First-principles data

With HSEsol, we obtain for xenon (Fm$\bar{3}$m) (remark: doubtful: it includes the strain energy of another functional's geometry) a total energy relative to the hexagonal close-packed (A3) phase of 0.03 meV/atom. Calculations on Kr (Im-3m) with r2SCAN+D3(BJ) yield a total energy relative to the hexagonal close-packed (A3) phase of 6.13 meV/atom.